Calculated properties

- Ra2AcTaO6 (R3): HSE06 average volume per atom 18 A^3/atom
- tetragonal Pt2RbB (P4/mmm): PBEsol average volume per atom 23 A^3/atom
- monoclinic NaCa4B3O9 (C2): r2SCAN computed E_gap 5.2 eV
- BaAg2MgV2O8 (P-3): r2SCAN computed E_gap 3.3 eV
- BaZnI4 (I41/a): r2SCAN+rVV10 average volume per atom 40 A^3/atom
- orthorhombic MgScGe (Pnma): PBE average volume per atom 20 A^3/atom
- tetragonal Be2CuNi (P4/mmm): r2SCAN mass density 6.37 g/cm³, energy above the convex hull of competing phases 11 meV per atom, E_coh per atom 4.31 eV per atom, density of states at the Fermi energy 0.31 per eV per atom
- ThPd2Si2 (I4/mmm): PBEsol shear modulus G 70 GPa, E 184 GPa
- monoclinic Zn3S3O8 (C2): r2SCAN computed Eg^dir 3.98 eV
- Ru2Be (I4/mmm): r2SCAN net magnetization 0.0 μB per atom
- rhombohedral ReBiRb2O6 (R3m): r2SCAN mass density 5.33 g/cm³, energy above the convex hull of competing phases 148 meV per atom, E_coh per atom 4.51 eV per atom
- tetragonal VNbO5 (P4/n): r2SCAN average volume per atom 13 A^3/atom